DFT results

Task: estimate the transition-state theory on optB88-vdW//r2SCAN+rVV10 result for the reaction O-H* + HfCl4 → O-HfCl3* + HCl at a full inhibitor layer of butanethiol (bound by BuSH + OH* → C4H9S* + H2O; 3.8 per nm²), less one molecule per cell, on monoclinic HfO$_2$($\bar{1}$11) hydroxylated to 2.3 OH/nm² at terminal sites and 2.3 OH/nm² at bridging sites (in-plane cell area 1.31 nm², pressure of the gas 10 Pa) (remark: not checked against measurements; from a constrained structure, not a true saddle; with estimated vibrations).
Answer: log10 of the site-normalized net reaction rate in s⁻¹ at 150 °C, with competing channels neglected 4.1, log10 of the site-normalized net reaction rate in s⁻¹ at 250 °C, with competing channels neglected 4.1 and log10 of the site-normalized net reaction rate in s⁻¹ at 350 °C, with competing channels neglected 4.1